Calculated properties

We ran DFT-r2SCAN on a Zn atom (bonded to 4 O; 3.80 Å from the defect) at an O vacancy holding one H (charge -1; as H on metal; the missing O was bonded to 1 In, 1 Ga and 1 Zn; nearest metals In at 1.6 Å, Ga at 1.7 Å, Zn at 2.5 Å, Zn at 2.7 Å and Ga at 3.7 Å) in InGaZnO₄ (amorphous) (remark: not checked against measurements; a learned potential made the glass; metals trap two of the electrons, and in HSE06 such forms are almost never as stable as charge +1; without the cell's charged background, about 0.2 eV higher per unit of positive charge; with the core hole its sign may differ) and found that its initial-state contribution to the Zn 1s binding energy shift from the average over Zn atoms in the defect-free film is 0.07 eV and its Zn 1s binding energy shift in the initial-state approximation, relative to the same atom without the defect is 0.06 eV.
We ran rev-vdW-DF2//r²SCAN+rVV10 on the etch step (*O)2SiF(OH) + HF(g) + H2O(g) → (*O)SiF2(OH) + *OH + H2O(g) (HF breaking the Si-O back bond, with H2O as the proton's relay) on α-quartz SiO₂(0001) with 9.7 OH per nm², all in geminal Si(OH)2 pairs (in-plane supercell area: 1.44 nm2) (remark: not checked against measurements) and found that its coadsorption energy of the two molecules before reaction (negative = bound) is -0.95 eV, its energy of reaction between the separated reactants and the separated products is 0.42 eV, its minimum ΔE_rxn over the sites sampled (separated reactants → separated products) is -0.26 eV and its energy of reaction from the isolated reactants to the adsorbed products, without desorption is -0.15 eV.